Computed values

When the gas-phase reaction Rh(iPr-amd)(cod) → Rh(cod) + iPr-amd (cod: 1,5-cyclooctadiene, iPr-amd: N,N'-diisopropylacetamidinato) is calculated with PBE0-D3(BJ), the shortest Rh-N bond length to the leaving ligand in the reactant is 2.082 Å, the r_max(Rh–N), leaving ligand, reactant is 2.094 Å, the sum of Wiberg-Mayer bond orders to the leaving ligand is 0.82, the total Bader charge of the departing ligand in the reactant complex is -0.47 e and the unrelaxed electronic dissociation energy is 421 kJ/mol.
We ran PBE0-D3(BJ) on the gas-phase reaction Rh(iPr-amd)(C2H4)2 → Rh(C2H4)2 + iPr-amd (iPr-amd: N,N'-diisopropylacetamidinato) and found that its shortest Rh-N bond length to the leaving ligand in the reactant is 2.085 Å, its r_max(Rh–N), leaving ligand, reactant is 2.090 Å, its sum of Wiberg-Mayer bond orders to the leaving ligand is 0.82, its total Bader charge of the departing ligand in the reactant complex is -0.45 e and its unrelaxed electronic dissociation energy is 410 kJ/mol.